Calculated properties

compound  system  functional  remark  electron-impact total ionization cross section (TICS) at 50 eV [Å²]  electron-impact total ionization cross section (TICS) at 70 eV [Å²]  electron-impact total ionization cross section (TICS) at 100 eV [Å²]  electron-impact total ionization cross section (TICS) at 200 eV [Å²]  electron-impact total ionization cross section (TICS) at 500 eV [Å²]  electron-impact total ionization cross section (TICS) at 1000 eV [Å²]
gaseous InH(NH2)  name: amidohydridoindium  binary-encounter-Bethe (BEB) theory on Hartree-Fock orbitals with an ωB97M-V threshold  not checked against measurements  6.99  7.33  7.13  5.81  3.56  2.21
gaseous BH(PH3)  name: hydrido(phosphine)boron  binary-encounter-Bethe (BEB) theory on Hartree-Fock orbitals with an ωB97M-V threshold  not checked against measurements  7.42  7.44  6.89  5.10  2.83  1.68
gaseous Mo(C2H4)(CO)5  name: pentacarbonyl(ethylene)molybdenum  binary-encounter-Bethe (BEB) theory on Hartree-Fock orbitals with an ωB97M-V threshold  not checked against measurements; Hartree-Fock's electronic state may differ from DFT's  20.3  22.4  22.6  19.0  11.6  7.19
gaseous HfCp2H  name: bis(cyclopentadienyl)hydridohafnium  binary-encounter-Bethe (BEB) theory on Hartree-Fock orbitals with an ωB97M-V threshold  not checked against measurements; Hartree-Fock's electronic state may differ from DFT's  25.8  26.9  25.9  20.2  11.8  7.12
gaseous In(iPr)2  name: diisopropylindium  binary-encounter-Bethe (BEB) theory on Hartree-Fock orbitals with an ωB97M-V threshold  not checked against measurements  20.1  21.1  20.4  16.2  9.57  5.83
gaseous Ni(CO)  name: carbonylnickel  binary-encounter-Bethe (BEB) theory on Hartree-Fock orbitals with an ωB97M-V threshold  not checked against measurements; its ionization threshold is unsure; Hartree-Fock's electronic state may differ from DFT's  5.60  6.32  6.66  6.20  4.30  2.82
gaseous SnMe(NH2)2  name: diamido(methyl)tin  binary-encounter-Bethe (BEB) theory on Hartree-Fock orbitals with an ωB97M-V threshold  not checked against measurements  11.7  12.2  11.7  9.11  5.26  3.17
gaseous Mo(CO)2(NO)  name: dicarbonyl(nitrosyl)molybdenum  binary-encounter-Bethe (BEB) theory on Hartree-Fock orbitals with an ωB97M-V threshold  not checked against measurements; its ionization threshold is unsure; Hartree-Fock's electronic state may differ from DFT's  11.8  12.9  13.1  11.0  6.83  4.24
gaseous Mo(NMe2)2  name: bis(dimethylamido)molybdenum  binary-encounter-Bethe (BEB) theory on Hartree-Fock orbitals with an ωB97M-V threshold  not checked against measurements; Hartree-Fock's electronic state may differ from DFT's  19.9  21.0  20.5  16.3  9.59  5.82
gaseous Ge(dmamp)2  name: bis(1-dimethylamino-2-methyl-2-propoxo)germanium  binary-encounter-Bethe (BEB) theory on Hartree-Fock orbitals with an ωB97M-V threshold  not checked against measurements  38.6  41.5  40.8  32.7  19.3  11.7
gaseous Cu(allyl)2  name: bis(allyl)copper  binary-encounter-Bethe (BEB) theory on Hartree-Fock orbitals with an ωB97M-V threshold  not checked against measurements; its ionization threshold is unsure; Hartree-Fock's electronic state may differ from DFT's  16.1  17.2  17.0  13.9  8.54  5.31
gaseous Si(OH)(OtBu)2  name: bis(tert-butoxo)(hydroxo)silicon  binary-encounter-Bethe (BEB) theory on Hartree-Fock orbitals with an ωB97M-V threshold  not checked against measurements  25.2  27.4  27.2  22.1  13.2  8.05
gaseous Ta(NEt2)3  name: tris(diethylamido)tantalum  binary-encounter-Bethe (BEB) theory on Hartree-Fock orbitals with an ωB97M-V threshold  not checked against measurements; Hartree-Fock's electronic state may differ from DFT's  42.9  45.2  43.8  34.6  20.2  12.2
gaseous Si(vinyl)3  name: trivinylsilicon  binary-encounter-Bethe (BEB) theory on Hartree-Fock orbitals with an ωB97M-V threshold  not checked against measurements  17.1  17.8  17.0  13.2  7.59  4.57
gaseous TiF2(NH3)  name: amminedifluorotitanium  binary-encounter-Bethe (BEB) theory on Hartree-Fock orbitals with an ωB97M-V threshold  not checked against measurements; Hartree-Fock's electronic state may differ from DFT's  6.90  7.86  8.21  7.27  4.68  2.94
gaseous RuCpH(CO)  name: carbonyl(cyclopentadienyl)hydridoruthenium  binary-encounter-Bethe (BEB) theory on Hartree-Fock orbitals with an ωB97M-V threshold  not checked against measurements; Hartree-Fock's electronic state may differ from DFT's  17.5  18.7  18.4  15.0  8.98  5.49
gaseous TaO(OH)  name: hydroxooxotantalum  binary-encounter-Bethe (BEB) theory on Hartree-Fock orbitals with an ωB97M-V threshold  not checked against measurements; Hartree-Fock's electronic state may differ from DFT's; spin-contaminated  7.49  7.93  7.81  6.40  3.89  2.40
gaseous ZrCl2(OtBu)  name: (tert-butoxo)dichlorozirconium  binary-encounter-Bethe (BEB) theory on Hartree-Fock orbitals with an ωB97M-V threshold  not checked against measurements; Hartree-Fock's electronic state may differ from DFT's  20.2  21.5  21.1  16.8  9.90  6.01
gaseous Ti(NEt2)2  name: bis(diethylamido)titanium  binary-encounter-Bethe (BEB) theory on Hartree-Fock orbitals with an ωB97M-V threshold  not checked against measurements; Hartree-Fock's electronic state may differ from DFT's  28.3  30.1  29.4  23.4  13.8  8.38
gaseous SnH2(NMe2)2  name: bis(dimethylamido)dihydridotin  binary-encounter-Bethe (BEB) theory on Hartree-Fock orbitals with an ωB97M-V threshold  not checked against measurements  19.0  20.1  19.4  15.3  8.87  5.35
gaseous PH(NMe2)  name: (dimethylamido)hydridophosphorus  binary-encounter-Bethe (BEB) theory on Hartree-Fock orbitals with an ωB97M-V threshold  not checked against measurements  11.2  11.7  11.2  8.73  5.03  3.03
gaseous Rh(EtCp)  name: (ethylcyclopentadienyl)rhodium  binary-encounter-Bethe (BEB) theory on Hartree-Fock orbitals with an ωB97M-V threshold  not checked against measurements; Hartree-Fock's electronic state may differ from DFT's  21.5  22.6  22.0  17.5  10.4  6.30
gaseous CuCp(C2H4)  name: (cyclopentadienyl)(ethylene)copper  binary-encounter-Bethe (BEB) theory on Hartree-Fock orbitals with an ωB97M-V threshold  not checked against measurements; Hartree-Fock's electronic state may differ from DFT's  16.0  17.5  17.6  15.0  9.45  5.93
gaseous Nb(NMe2)  name: (dimethylamido)niobium  binary-encounter-Bethe (BEB) theory on Hartree-Fock orbitals with an ωB97M-V threshold  not checked against measurements; Hartree-Fock's electronic state may differ from DFT's  13.9  14.2  13.6  10.5  6.12  3.69
gaseous SnCp  name: (cyclopentadienyl)tin  binary-encounter-Bethe (BEB) theory on Hartree-Fock orbitals with an ωB97M-V threshold  not checked against measurements  15.8  16.0  15.0  11.3  6.42  3.84
gaseous NbI3  name: niobium triiodide  binary-encounter-Bethe (BEB) theory on Hartree-Fock orbitals with an ωB97M-V threshold  not checked against measurements; its ionization threshold is unsure; Hartree-Fock's electronic state may differ from DFT's  19.4  19.2  17.7  13.0  7.21  4.27
gaseous MoCpF2  name: (cyclopentadienyl)difluoromolybdenum  binary-encounter-Bethe (BEB) theory on Hartree-Fock orbitals with an ωB97M-V threshold  not checked against measurements; Hartree-Fock's electronic state may differ from DFT's; a ground state's spin is unsure  14.5  15.9  16.1  13.5  8.29  5.13
gaseous Mg(allyl)2  name: bis(allyl)magnesium  binary-encounter-Bethe (BEB) theory on Hartree-Fock orbitals with an ωB97M-V threshold  not checked against measurements  17.4  18.0  17.1  13.2  7.59  4.56
gaseous Ru(CO)4(PMe3)  name: tetracarbonyl(trimethylphosphine)ruthenium  binary-encounter-Bethe (BEB) theory on Hartree-Fock orbitals with an ωB97M-V threshold  not checked against measurements; Hartree-Fock's electronic state may differ from DFT's  24.3  26.5  26.5  22.0  13.3  8.20
gaseous Co(C2H4)2  name: bis(ethylene)cobalt  binary-encounter-Bethe (BEB) theory on Hartree-Fock orbitals with an ωB97M-V threshold  not checked against measurements; its ionization threshold is unsure; Hartree-Fock's electronic state may differ from DFT's; spin-contaminated  13.4  14.1  13.8  11.3  6.86  4.24
gaseous Sb(NH2)2  name: diamidoantimony  binary-encounter-Bethe (BEB) theory on Hartree-Fock orbitals with an ωB97M-V threshold  not checked against measurements  9.56  9.82  9.33  7.19  4.12  2.48
gaseous Ta(NtBu)F  name: (tert-butylimido)fluorotantalum  binary-encounter-Bethe (BEB) theory on Hartree-Fock orbitals with an ωB97M-V threshold  not checked against measurements; Hartree-Fock's electronic state may differ from DFT's; spin-contaminated  17.3  18.3  17.9  14.3  8.51  5.19